Computed values

Q: What does DFT (r2SCAN) give for the (211) surface of PaRu3B (Pm-3m)?
A: The E_vac − EF is 4.0 eV.